{"compound": "a bilayer of HfSSe (Se-Hf-S from the bottom) on HfS2 in AbC AcB stacking", "system": "sites lettered from the bottom, anions in capitals, strained to a common lattice", "method": "optB86b-vdW", "remark": "not checked against measurements; sensitive to the choice of valence shells", "interlayer separation measured between the facing planes of atoms [Å]": 3.076}